First-principles data

Within MS0, the (0001) surface of Ta4Mo intermetallic (No. 166) (thickness t = 14.1 Å) is found to have a work function of 3.60 eV.

Within HSE12s, the (001) surface of IrB2 (Pmmn) (8.0 Å film) is found to have a work function of 4.29 eV.

The (100) surface of CoNiSi2 (P21) (4.4 Å film) was studied in r2SCAN, where its work function equals 4.78 eV.

Within MVS, the (001) surface of ScGe (Pnma) (8.1 Å film) is found to have a work function of 4.01 eV.

The (110) surface of Mg4ZnSn3 intermetallic (No. 123) (thickness t = 9.1 Å) was studied in r2SCAN, where its work function equals 3.74 eV.

the MnP-type SnPd(110) surface (thickness t = 9.9 Å) was studied in r²SCAN+SOC, where its work function equals 4.43 eV.

Within PBEsol, the (110) surface of Y5Zn intermetallic (No. 123) (thickness t = 7.5 Å) is found to have a work function of 3.07 eV.

Within r2SCAN, the ordered RuGe0.5Sn0.5(110) surface (No. 123) (thickness t = 6.5 Å) is found to have a work function of 4.65 eV.

A Pb substitutional on Sb in a sheet of Sb2Te3 (5.56% Pb substitution) was studied in LDA, where its work function equals 5.18 eV.

The (110) surface of barium lutetium tungsten oxide (Ba2LuWO6) (No. 225) (thickness t = 8.8 Å) was studied in HSE06, where its work function equals 3.32 eV.

Within PBEsol, the (001) surface of niobium molybdenum germanide (Nb6Mo5Ge) (No. 71) (thickness t = 13.5 Å) is found to have a work function of 4.78 eV.

A (100)-oriented film of Ti2Nb3Ru5 intermetallic (≈13-Å-thick layer, film plane {211} in the underlying cubic frame, outermost Ru exchanged for Al) was studied in r2SCAN, where its work function equals 4.37 eV.

The (110) surface of Mg2Y3In (P4/mmm) (10.6 Å film) was studied in HSE06, where its work function equals 3.76 eV.

Within BLYP, the (100) surface of SrLa5In6 intermetallic (No. 71) (thickness t = 8.3 Å) is found to have a work function of 2.44 eV.

The (010) surface of La2In (Pnma) (5.5 Å film) was studied in r²SCAN+SOC, where its work function equals 2.86 eV.

Within HSE06, the (101) surface of scandium nickel aluminum germanide (Sc2NiAl4Ge2) (No. 139) (thickness t = 7.8 Å) is found to have a work function of 4.16 eV.

Within HSE06, the (010) surface of SrZnGa2 intermetallic (No. 63) (thickness t = 10.6 Å) is found to have a work function of 2.69 eV.

Within HSE06, the (010) surface of Y2CoSi2 (C2/m) (6.1 Å film) is found to have a work function of 3.69 eV.

The (001) surface of Ni3Bi2Te2 (C2/m) (11.5 Å film) was studied in PBEsol, where its work function equals 4.30 eV.

Within HSE06, the (11-20) surface of titanium rhodium nickel antimonide (Ti2RhNiSb2) (No. 160) (thickness t = 6.3 Å) is found to have a work function of 4.10 eV.

The (001) surface of yttrium copper telluride (Y2CuTe) (No. 63) (thickness t = 8.7 Å) was studied in r2SCAN, where its work function equals 3.17 eV.

The (11-20) surface of LaZnSi (P63/mmc) (8.3 Å film) was studied in HSE06, where its work function equals 3.36 eV.

The (110) surface of IrCoGa2 intermetallic (No. 123) (thickness t = 8.3 Å) was studied in HISS (remark: doubtful), where its work function equals 4.77 eV.

Within optB88-vdW, the (110) surface of lithium copper silicide (LiCu2Si) (No. 225) (thickness t = 4.0 Å) is found to have a work function of 3.47 eV.

Within PBEsol, the (110) surface of Fe6CoPt2Ni intermetallic (No. 99) (thickness t = 7.7 Å) is found to have a work function of 4.96 eV.

Within HSE06, the (010) surface of Co2PtNi3 (Amm2) (7.7 Å film) (remark: doubtful: the run may have ended in a false, metastable or unconverged electronic or spin state) is found to have a work function of 4.35 eV.

The (11-20) surface of Pt2Pd7 (P-31m) (7.1 Å film) was studied in r2SCAN, where its work function equals 5.12 eV.

Within HISS, the (101) surface of MnCo4 (I4/m) (8.7 Å film) (remark: doubtful) is found to have a work function of 3.91 eV.

The (110) surface of Co4Pt intermetallic (No. 87) (thickness t = 12.0 Å) was studied in PBEsol, where its work function equals 4.35 eV.

The (100) surface of Mn3Pd7 intermetallic (No. 12) (thickness t = 13.6 Å) was studied in PBEsol (remark: not the ground state), where its work function equals 4.50 eV.

Within HSE06, the InZr4GeN2(11-20) surface (No. 187) (thickness t = 8.1 Å) is found to have a work function of 3.21 eV.

Within HSE06, the (100) surface of hafnium molybdenum platinum silicide (Hf2MoPtSi2) (No. 31) (thickness t = 11.1 Å) is found to have a work function of 3.95 eV.